Computed values

| Formula | Symmetry | Theory | Magnetisation [T] |
|---|---|---|---|
| chromous orthosilicate | Fddd | r2SCAN+U | 0.00 |